Computed values

formula; space group; functional; result
rhombohedral K3Tl3SnO8; R-3m, rhombohedral; r2SCAN; "modulus of rigidity 34 GPa; elastic modulus (E) 89 GPa"
scheelite-type PbWO4; I41/a; HSE06; magnetization M 0.00 μ_B/atom